DFT results

Formula  Space group  Case  Theory  Remark  Result  experiment
PbCdS₂  #156  under an applied pressure of 1 GPa  GLLB-SC  doubtful  hole eff. mass (directional harmonic avg.) 0.752 m0  -
Ga₂In₂AsSb₃  #6  -  optB88-vdW  -  formation energy -0.13 eV/atom  -
Pb₂HfTiO₆  #225  -2.4% uniaxial strain parallel to [110]  r2SCAN  -  ρ_calc 9.448 g/cm3; mean distance to the closest neighbouring atom 2.128 angstrom; shortest Pb–X distance (X in the first shell) 2.764 angstrom; largest Pb–ligand distance in the first coordination shell 2.929 angstrom; mean lateral strain ε_lat 0.820 %  -
lithium chloride (LiCl)  #186  -  r2SCAN  -  calculated Eg 6.65 eV  LiCl (rock salt, Fm-3m): band gap 9.4 eV (mostly low-temperature values)
Na₆SbAsO₈  #195  -  MACE-MPA-0 (machine-learned potential)  -  longitudinal wave velocity of the polycrystalline aggregate 4.503 km s⁻¹; polycrystalline transverse sound velocity 2.107 km s⁻¹; Debye temperature (elastic) 285.5 K  -
monoclinic hafnium oxide  -  -2.4% biaxial strain parallel to (001)  MACE-MPA-0 (machine-learned potential)  -  E_strain 16.70 meV atom⁻¹; mean in-plane stress σ∥ (positive = tensile) -9.612 GPa  -
Hf₃Ge₂  #127  +2.4% uniaxial strain parallel to [110]  PBE  -  density of electronic states g(E) within roughly 0.2 eV on either side of the Fermi level 0.695 states/eV per atom  -
AgCrVO4  Cmcm  -  PBE+U  -  formation energy -1.82 eV/atom  -